[r²SCAN+rVV10] KBaP3O9 [P-1]: magnetic moment = 0.00 μB per atom
[r2SCAN] K3Mg2Cl7 [I4/mmm]: magnetic moment = 0.00 μB per atom
[r2SCAN] CaY3Rh8 [R3m]: magnetic moment = 0.00 μB per atom
[r2SCAN] Zr2TcAl3 [P6_3/mmc]: magnetic moment = 0.00 μB per atom
[r2SCAN] SrIrO4 [C2/c]: magnetic moment = 0.00 μB per atom
[r2SCAN] Th2S3 [Pnma] (remark: the magnetic order is undecided): magnetic moment = 0.06 μB per atom
[r2SCAN] double perovskite Sr2GdRuO6: magnetic moment = 0.00 μB per atom
[r²SCAN+rVV10] Sb3O4F [P2/c]: magnetic moment = 0.00 μB per atom
[r2SCAN] CrTiTe4 [C2/m] (remark: the magnetic order is undecided): magnetic moment = 0.44 μB per atom
[r2SCAN] Zr5Ge4 [Pnma]: magnetic moment = 0.00 μB per atom
[r2SCAN] HfTi2N2 [Immm]: magnetic moment = 0.00 μB per atom
[r²SCAN+rVV10] ordered In0.75Ga0.25As [P-43m]: magnetic moment = 0.00 μB per atom
[r2SCAN] Ca5B4TeO14 [P4/mnc]: magnetic moment = 0.00 μB per atom
[r2SCAN] Ca2ZrO4 [Pbam]: magnetic moment = 0.00 μB per atom
[r²SCANh] Mn5O8 [C2/m]: magnetic moment = 0.00 μB per atom
[r2SCAN] ZrFe4Al [F-43m]: magnetic moment = 1.25 μB per atom
[r²SCAN+U] Cu2VO5 [P21/c]: magnetic moment = 0.00 μB per atom
[r²SCAN+rVV10] K3GeTe3 [C2/c]: magnetic moment = 0.00 μB per atom
[r2SCAN] Ca2TiSiO6 [Fm-3m]: magnetic moment = 0.00 μB per atom
[r2SCAN] ScMn6AlGe5 [P-6m2]: magnetic moment = 1.01 μB per atom
[r2SCAN] Rh2Sn5 [C2/c]: magnetic moment = 0.00 μB per atom
[r2SCAN] Cu2BeSiTe4 [I-42m]: magnetic moment = 0.00 μB per atom
[r2SCAN] Ti5Rh [Cmcm]: magnetic moment = 0.00 μB per atom
[r2SCAN] La2WO6 [I-42m]: magnetic moment = 0.00 μB per atom